Calculated properties

Compound & System & Functional & Remark & Result \\
\hline
wurtzite AlN with 25% Sc on the cation sublattice, the Sc atoms filling neighboring basal planes in turn & Al$_{36}$Sc$_{12}$N$_{48}$ periodic cell, no epitaxial constraint, relaxed lattice, free of domain walls & HSE06 & - & elastic constant C11 337 GPa; elastic constant C12 123 GPa; elastic constant C13 120 GPa; elastic constant C33 309 GPa; elastic constant C44 70 GPa \\
w-Al$_{0.75}$Sc$_{0.25}$N:Ga with Ga at 8.33% of cation sites & (0001) film, -3% biaxial strain, one Al$_{32}$Sc$_{12}$Ga$_4$N$_{48}$ SQS, single-domain & PBEsol & not checked against measurements & elastic constant C11 339 GPa; elastic constant C12 169 GPa; elastic constant C13 133 GPa; elastic constant C33 312 GPa; elastic constant C44 75 GPa \\
wurtzite GaN doped with Mg on 12.5% of cation sites and charge-compensated by vacancies on 4.17% of the N sites & zero pressure, one Ga$_{42}$Mg$_6$N$_{46}$ SQS, single-domain state & HSE06 & not checked against measurements & elastic constant C11 305 GPa; elastic constant C12 119 GPa; elastic constant C13 93 GPa; elastic constant C33 321 GPa; elastic constant C44 83 GPa \\
w-GaN:B with B at 20.8% of cation sites & zero pressure, one Ga$_{38}$B$_{10}$N$_{48}$ SQS, single-domain state & LDA & not checked against measurements & elastic constant C11 425 GPa; elastic constant C12 149 GPa; elastic constant C13 107 GPa; elastic constant C33 376 GPa; elastic constant C44 113 GPa \\
w-AlN:La with La at 16.7% of cation sites & (0001) film, +1% biaxial strain, one Al$_{40}$La$_8$N$_{48}$ SQS, single-domain & LDA & not checked against measurements & elastic constant C11 270 GPa; elastic constant C12 125 GPa; elastic constant C13 107 GPa; elastic constant C33 283 GPa; elastic constant C44 79 GPa \\
polar orthorhombic (Pca21) ZrO$_2$ with La on 6.25% of the cation sites and compensating vacancies on 1.56% of the O sites & (111)-oriented film, ε = 0% (biaxial), one Zr$_{30}$La$_2$O$_{63}$ special quasirandom structure, monodomain, x1 along the long cell axis, x3 along P referenced to fluorite & LDA & not checked against measurements & elastic constant C11 367 GPa; elastic constant C22 361 GPa; elastic constant C33 355 GPa; elastic constant C23 128 GPa; elastic constant C13 124 GPa; elastic constant C12 152 GPa \\
polar orthorhombic (Pca21) HfO2 with La on 6.25% of the cation sites and compensating vacancies on 1.56% of the O sites & (111) film at -1% biaxial strain, one quasi-random Hf30La2O63 cell, single domain, axis 1 the long one and 3 along the polarization as counted from fluorite & r2SCAN+rVV10 & not checked against measurements & elastic constant C11 393 GPa; elastic constant C22 380 GPa; elastic constant C33 383 GPa; elastic constant C23 132 GPa; elastic constant C13 125 GPa; elastic constant C12 156 GPa \\
wurtzite GaN with Zn on 6.25% of the cation sites and compensating vacancies on 2.08% of the N sites & stress-free, one quasi-random Ga45Zn3N47 cell, single domain & r2SCAN+rVV10 & not checked against measurements & elastic constant C11 335 GPa; elastic constant C12 131 GPa; elastic constant C13 95 GPa; elastic constant C33 373 GPa; elastic constant C44 87 GPa \\
wurtzite Al0.75Sc0.25N with La on 2.08% of the cation sites & stress-free, one quasi-random Al35Sc12LaN48 cell, single domain & r²SCAN & not checked against measurements & elastic constant C11 316 GPa; elastic constant C12 142 GPa; elastic constant C13 124 GPa; elastic constant C33 251 GPa; elastic constant C44 99 GPa \\
wurtzite AlN co-doped with Sr (4.17% of cation sites) and Zr (4.17% of cation sites) & zero pressure, one Al$_{44}$Sr$_2$Zr$_2$N$_{48}$ SQS, single-domain state & PBEsol & not checked against measurements & elastic constant C11 330 GPa; elastic constant C12 134 GPa; elastic constant C13 112 GPa; elastic constant C33 303 GPa; elastic constant C44 97 GPa \\
ferroelectric Pca21-phase Hf$_{0.5}$Zr$_{0.5}$O$_2$ with uncompensated V_O (4.69% of O sites) & 0 GPa, Hf$_{16}$Zr$_{16}$O$_{61}$ quasirandom supercell, single configuration, single domain, 1-axis on the long axis, 3-axis on the polarization vector as defined from cubic fluorite & LDA & not checked against measurements & elastic constant C11 398 GPa; elastic constant C22 378 GPa; elastic constant C33 319 GPa; elastic constant C23 124 GPa; elastic constant C13 126 GPa; elastic constant C12 170 GPa \\
polar orthorhombic (Pca21) HfO2 with Sc on 12.5% of the cation sites and compensating vacancies on 3.12% of the O sites & (111) film at -2% biaxial strain, one quasi-random Hf28Sc4O62 cell, single domain, axis 1 the long one and 3 along the polarization as counted from fluorite & LDA & not checked against measurements & elastic constant C11 412 GPa; elastic constant C22 423 GPa; elastic constant C33 407 GPa; elastic constant C23 153 GPa; elastic constant C13 140 GPa; elastic constant C12 185 GPa \\
wurtzite GaN co-doped with Mg (4.17% of cation sites) and Si (4.17% of cation sites) & zero pressure, one Ga$_{44}$Mg$_2$Si$_2$N$_{48}$ SQS, single-domain state & LDA & not checked against measurements & elastic constant C11 361 GPa; elastic constant C12 137 GPa; elastic constant C13 101 GPa; elastic constant C33 400 GPa; elastic constant C44 95 GPa \\
polar orthorhombic (Pca21) HfO$_2$ with Al on 6.25% of the cation sites and compensating vacancies on 1.56% of the O sites, with the dopants filling adjacent cation planes in turn, normal to the polar phase's b axis & zero stress, Hf$_{30}$Al$_2$O$_{63}$ supercell, single domain, axis 1 ∥ long axis, axis 3 ∥ P (fluorite reference) & HSE06 & not checked against measurements & elastic constant C11 286 GPa; elastic constant C22 401 GPa; elastic constant C33 397 GPa; elastic constant C23 125 GPa; elastic constant C13 71 GPa; elastic constant C12 116 GPa \\
w-GaN:Sc with Sc at 41.7% of cation sites & (0001) film, +2% biaxial strain, one Ga$_{28}$Sc$_{20}$N$_{48}$ SQS, single-domain & r2SCAN+rVV10 & not checked against measurements & elastic constant C11 262 GPa; elastic constant C12 134 GPa; elastic constant C13 123 GPa; elastic constant C33 153 GPa; elastic constant C44 89 GPa \\
w-AlN with 16.7% In on the cation sublattice, ordered as complete columns parallel to c & Al$_{40}$In$_8$N$_{48}$ periodic cell, no epitaxial constraint, relaxed lattice, free of domain walls & r²SCAN & not checked against measurements & elastic constant C11 365 GPa; elastic constant C12 134 GPa; elastic constant C13 103 GPa; elastic constant C33 359 GPa; elastic constant C44 106 GPa \\